First-principles data

WC run on Ti2V5W5 (space group P3m1), Ta substituting for V (next to 2 Ti, 3 V and 9 W), 1 in 15 finished: N(E) within ~0.4 eV of EF = 1.191 states/eV per atom
r²SCAN run on NbSiC₂ (space group Pmn2₁) finished: N(E) within ~0.4 eV of EF = 0.415 states/eV per atom
PBEsol run on Ga₄InRhY (space group P4/mmm), Sn_Ga, 1 in 16 finished: N(E) within ~0.4 eV of EF = 0.318 states/eV per atom
PBEsol run on IrU₂C₂ (space group I4/mmm), neutral Hᵢ, 25-atom cell finished: N(E) within ~0.4 eV of EF = 1.536 states/eV per atom, spin polarization P close to the Fermi level = 37.88 %, net spin magnetic moment per cell = 7.834 μ_B, largest local magnetic moment (spin contribution) = 0.728 μ_B
HISS run on Mo2Si3C5 (space group Cm) finished: N(E) within ~0.4 eV of EF = 0.146 states/eV per atom
r2SCAN+SOC run on InPd₂O₄ (space group I4₁/a), neutral V_In, 28-atom cell finished: N(E) within ~0.4 eV of EF = 0.591 states/eV per atom
WC run on Sn₆As₂Se₃S (space group P1̄), neutral V_Se (site 2 of 2), 36-atom cell finished: N(E) within ~0.4 eV of EF = 0.337 states/eV per atom
vdW-DF run on Al₃Cr (space group I4/mmm) finished: N(E) within ~0.4 eV of EF = 0.415 states/eV per atom, largest local magnetic moment (spin contribution) = 2.235 μ_B
r2SCAN+D3(BJ)-ATM+SOC run on Cu₂TiGe (space group P4/mmm), Si_Ge, 25% Si finished: N(E) within ~0.4 eV of EF = 0.538 states/eV per atom
PBEsol run on Al₄CuNi₂ (space group C2/m) finished: N(E) within ~0.4 eV of EF = 0.315 states/eV per atom
BEEF-vdW run on AuPd₄Ca₅ (space group P4/mmm), neutral V_Ca (site 2 of 3), 40-atom cell finished: N(E) within ~0.4 eV of EF = 0.377 states/eV per atom
LDA run on NbZr₄HfN₆ (space group P3m1) finished: N(E) within ~0.4 eV of EF = 0.345 states/eV per atom
r²SCAN run on CsCl-type AlIr, Rh_Ir, 1 in 16 finished: N(E) within ~0.4 eV of EF = 0.320 states/eV per atom
AM05 run on D03 AlCu₃ finished: N(E) within ~0.4 eV of EF = 0.269 states/eV per atom
r2SCAN+D3(BJ) run on gold (space group R3̄m) finished: N(E) within ~0.4 eV of EF = 0.260 states/eV per atom
optB86b-vdW run on MoTiGe₄ (space group C2/m) finished: N(E) within ~0.4 eV of EF = 0.397 states/eV per atom